First-principles data

r2SCAN run on CuFSSr (P4/nmm), (102) surface plane, CuF termination above SrS finished: surface energy = 0.55 J/m2
HSE06 run on CdCu₂GeS₂Se₂ (Fmm2), F_S defect finished: ε(1+/1−) − Ev = 1.05 eV, Ec − ε(1+/1−) = 0.17 eV
r2SCAN with HSE06 band edges run on hafnon (hafnium silicate), Mo_Si defect finished: free-to-bound emission linewidth at room temperature (hole capture in charge state 0) = 0.73 eV
r2SCAN run on ErPt₂Si₂ (P4/nmm), V_Pt (q = 0) defect, site 2a at 0.75 0.25 0, Pt-rich finished: ΔEf = 1.80 eV
HSE06 run on AgPS (Pnma), (011) surface plane, Ag termination above P, from the bulk band edges finished: electron affinity (EA) = 4.57 eV
r2SCAN run on Nb₅Ni₄P₄ (I4/m), (100) surface plane, P termination above Nb finished: surface energy = 2.42 J/m2
r2SCAN with HSE06 band edges run on NaCdAs (Pnma), As vacancy, in the growth that favours it most finished: formation energy in the +2 charge state with the Fermi level at the valence band maximum = 1.20 eV, formation energy in the +1 charge state with the Fermi level at the valence band maximum = 0.87 eV, formation energy in the 0 charge state with the Fermi level at the valence band maximum = 1.10 eV
HSE06 run on BaBi2B4O10 (P21/c), O vacancy, site 4e at 0.44 0.12 0.41 (remark: further charges may be stable) finished: ε(2+/1+) − Ev = 2.65 eV, Ec − ε(2+/1+) = 2.05 eV, ε(1+/0) − Ev = 2.74 eV, Ec − ε(1+/0) = 1.96 eV